According to HSE06, F2O6PdS2 (space group P-3) has a calculated energy gap of 3.49 eV.
At the r2SCAN+rVV10 level, Ba2MnSe4 (space group Pnma) shows a μ_Mn of 3.14 Bohr magnetons.
At the r2SCAN level, Ac2LiS6Ta (space group R-3) shows a density-of-states mass of conduction electrons of 2.7 m_e, an electron effective density of states (Nc) at 300 K of 1.1e+20 cm^-3, a CB1–CB2 separation of 0.12 eV, a hole effective mass of 0.50 m_e, a hole density-of-states effective mass of 0.54 m_e and a N_v at 300 K of 1e+19 cm^-3.
At the r2SCAN+rVV10 level, Ba6CuN2 (space group C2/m) shows a G of 7.4 GPa, a Young's modulus of 18.7 GPa, a Poisson's ratio of 0.26, a D_calc of 4.18 g/cm³, a bulk modulus B of 11.1 GPa and a Ranganathan–Ostoja-Starzewski anisotropy index of 2.0.
According to r2SCAN, Hf5In2Ti (space group I4/mmm) has an In 5p electron count per atom (filled states) of 2.3 and an occupied In 5p band center relative to the Fermi level of -3.04 eV.
At the r2SCAN shifted to the HSE06 gap level, YB3O6 (space group Ibam) shows a direct absorption edge (α = 1 μm⁻¹) of 7.64 eV, a calculated absorption edge offset above E_g of 0.71 eV, a direct absorption edge (α = 10 μm⁻¹) of 7.90 eV, an absorption coefficient at 589 nm from direct transitions of 0.00 per μm and an ideal PCE at 0.5 μm absorber thickness (direct transitions only) of 0.0 %.
According to HSE06, NaTlSnBr6 (space group P-31c) has a calculated energy gap of 2.30 eV.
According to r2SCAN, Al6MoO16Sr4 (space group I-4m2) has an Al 3p electron count per atom (filled states) of 0.7, an occupied Al 3p band center relative to the valence band maximum of -2.93 eV, a Mo 4d electron count per atom (filled states) of 3.5, an occupied Mo 4d band center relative to the valence band maximum of -4.03 eV, an O 2p electron count per atom (filled states) of 5.2 and an occupied O 2p band center relative to the valence band maximum of -2.05 eV.
At the r2SCAN+U level, AgCdF6Fe (space group P42nm) shows an energy above the hull (EAH) of 37 meV per atom and a D_calc of 4.97 g/cm³.
At the r2SCAN+rVV10 level, Br2Cl4Cs2Ta (space group I4/mmm) shows a N_v at 300 K of 3.1e+19 cm^-3 and an energy separation between the spin-up and spin-down valence-band maxima of 2.74 eV.
At the r2SCAN level, Y6SeO12 (space group R-3) shows an Y 4d electron count per atom (filled states) of 1.2, an occupied Y 4d band center relative to the valence band maximum of -2.22 eV, a Se 4p electron count per atom (filled states) of 1.5, an occupied Se 4p band center relative to the valence band maximum of -5.89 eV, an O 2p electron count per atom (filled states) of 4.9 and an occupied O 2p band center relative to the valence band maximum of -1.76 eV.
According to r2SCAN, GaTeZr (space group P4/nmm) has an elastic stiffness C11 of 156 GPa, an elastic stiffness C12 of 75.0 GPa, an elastic stiffness C13 of 55.2 GPa, an elastic stiffness C33 of 118 GPa, an elastic stiffness C44 of 63.3 GPa and an elastic stiffness C66 of 96.4 GPa.
According to r2SCAN, MgNi2Zn (space group Fm-3m) has a mean atomic volume of 12.4 Å³ per atom.
According to r2SCAN, Rb2Pt3US6 (space group Fmmm) has a bulk modulus divided by modulus of rigidity of 2.30, a longitudinal wave velocity of 2.64 km s⁻¹, a transverse elastic wave velocity v_t of 1.38 km s⁻¹, a mean sound velocity v_m of 1.55 km s⁻¹, a Θ_D of 157 K and a minimum lattice thermal conductivity κ_min of 0.35 W/m-K.
At the r2SCAN level, Er-124 (Ba2Cu4ErO8) shows a distance between the nearest copper and oxygen atoms of 1.82 Å, a distance between the nearest erbium and oxygen atoms of 2.37 Å and a distance between the nearest barium and oxygen atoms of 2.73 Å.
According to r2SCAN, Lu3O12Y5 (space group P1) has an average Bader charge of Lu of 2.18 e, an average Bader charge of Y of 2.21 e and an average Bader charge of O of -1.47 e.